DFT results

When the 197Au Mössbauer spectrum of SrAuGa4 (space group Cmcm) is calculated with DFT (r2SCAN), the electric quadrupole splitting at the gold nucleus is 0.34 mm/s, the zz component of the Au electric-field-gradient tensor in its principal axis system is 3.17 ×10²¹ V/m² and the EFG asymmetry (Au) is 0.15.